Computed values

A sheet of BiSbI6 (P312) (1 layer) was studied in LDA, where its ionization potential equals 6.45 eV.

A 2D slab of SnSSe (P21/m, no. 11) (1L) was studied in r2SCAN, where its ionization potential equals 6.48 eV.

The (11-20) surface of Al2PAs (R3m) (5.9 Å film) was studied in PBE+D3(BJ), where its ionization potential equals 5.24 eV.

The (11-20) surface of InGaNAs (R3m, no. 160) (7.4 Å thick film) was studied in PBE+D3(BJ), where its ionization potential equals 4.58 eV.

Within PBEsol, the (110) surface of ordered Sn0.5Si0.5O2 (C2221, no. 20) (10.2 Å thick film) is found to have an ionization potential of 8.37 eV.

Within PBEsol+D3, a sheet of ε-GaTe (P-6m2) (2 layers) (remark: doubtful) is found to have an ionization potential of 4.79 eV. Measurements on GaTe (C2/m) find an ionisation energy of 4.95 eV.

Within LDA, a 2D slab of SnPtSe4 (P2/m, no. 10) (4L) is found to have an ionization potential of 5.30 eV.

A 2D slab of 2H-tungsten ditelluride (1L) was studied in rSCAN, where its ionization potential equals 4.87 eV.

The (11-20) surface of CdZnSeTe (R3m, no. 160) (6.3 Å thick film) was studied in LDA, where its ionization potential equals 5.56 eV.

The (110) surface of zinc blende Si0.5Ge0.5 (F-43m, no. 216) (d_slab = 3.9 Å, hydrogen termination) was studied in PBEsol, where its ionization potential equals 4.96 eV.

The (100) surface of InAl2Sb3 (I-4m2, no. 119) (6.7 Å thick film) was studied in r²SCAN+D4, where its ionization potential equals 4.98 eV.

Within HSE06@PBE, the (101) surface of Bi2O2Se (bismuth oxyselenide) (I4/mmm, no. 139) (11.2 Å thick film) is found to have an ionization potential of 5.15 eV. In the lab, Bi2O2Se (I4/mmm) shows an ionisation energy of 5.1 eV (n-type, valence band level).

Within r2SCAN, a 2D slab of Sn5ZnO6 (Pm, no. 6) (2L) (remark: doubtful) is found to have an ionization potential of 4.40 eV.

Within PBE, the (010) surface of Ga2Al2P3As (Cm, no. 8) (5.9 Å thick film) is found to have an ionization potential of 5.62 eV.

Within PBEsol, a (010) surface slab of ordered Hf0.5Zr0.5O2 (t_film ≈ 7 Å, surface ∥ parent {100}_tet, Se replacing the outermost O) is found to have an ionization potential of 4.49 eV.

Within r²SCAN+rVV10, the (001) surface of wolframite-type scandium niobate (P2/c, no. 13) (10.1 Å thick film) is found to have an ionization potential of 7.03 eV.

The (001) surface of scheelite lanthanum niobate (11.7 Å thick film) was studied in PBEsol, where its ionization potential equals 6.89 eV.

The (11-20) surface of CuPt-ordered GaAlAs2 (R3m) (4.0 Å film) was studied in HSE06@PBE, where its ionization potential equals 5.86 eV.

Within WC, the (10-11) surface of In2S3 (R-3c) (8.2 Å film) is found to have an ionization potential of 6.71 eV.

The (111) surface of fluorite-type barium fluoride (18.0 Å thick film) was studied in r2SCAN, where its ionization potential equals 7.60 eV.

A 2D slab of As2Si3O9 (P63/m, no. 176) (2L) was studied in LDA, where its ionization potential equals 6.57 eV.

The (11-20) surface of ordered Hg0.8Zn0.2Se (R3m, no. 160) (4.3 Å thick film) was studied in PBEsol, where its ionization potential equals 5.41 eV.

Within PBE, the (11-20) surface of Cd2AsBr (P3m1, no. 156) (6.2 Å thick film) is found to have an ionization potential of 5.06 eV.

Within HSE06@PBE, the (11-20) surface of Mg2AsI (P3m1, no. 156) (6.2 Å thick film) is found to have an ionization potential of 5.28 eV.